First-principles data

According to DFT-LDA, HgS in P3m1 (remark: doubtful: it includes the strain energy of another functional's geometry) has a formation energy of -0.23 eV/atom. In the lab, HgS (phase not stated) shows a formation enthalpy of -58.2 kJ/mol, or -0.302 eV/atom (298 K).

According to GW (G₀W₀@r2SCAN), Li4Sr4Bi3Sb in I4mm (+1.5% uniaxial strain along [100]) has a computed smallest direct gap of 1.492 eV.